First-principles data

| Formula | Functional | Remark | Result |
|---|---|---|---|
| amorphous Si37B18C5H40 (density 2.195 g/cm³) | r²SCAN+rVV10 | a learned potential made the glass | E 107 GPa; average coordination number Z 4.60; average bond length d_avg 2.107 Å; ΔEf 0.168 eV atom⁻¹; pressure (p) 8.2 GPa |
| amorphous P13Se87 | r²SCAN with HSE06's shift | a learned potential made the glass; this method failed a lab check: Tauc gap, between like materials | computed Tauc gap 1.42 eV |
| amorphous 60HfO2-21SiO2-10TiO2-9BaO (mol%) | DFT (r2SCAN) | a learned potential made the glass | low-frequency dielectric constant 13.7 |
| amorphous Ge48As5S25Se22 | r²SCAN with HSE06's shift | a learned potential made the glass | refractive index at a wavelength of 1550 nm 3.334 |
| amorphous 29Nb2O5-36.1TiO2-23.2GeO2-11.6SiO2 (mol%) | DFT (r2SCAN) | a learned potential made the glass | low-frequency dielectric constant 19.4 |
| amorphous 95.3TiO2-4.7Ta2O5 (mol%) | DFT (r2SCAN) | a learned potential made the glass | low-frequency dielectric constant 32.7 |
| amorphous Ge25Sb14Se55Te6 | DFT (r2SCAN) | a learned potential made the glass | low-frequency dielectric constant 17.1 |
| amorphous 62.3TiO2-14.4Nb2O5-18GeO2-5.4Ta2O5 (mol%) | DFT (r2SCAN) | a learned potential made the glass | low-frequency dielectric constant 23.6 |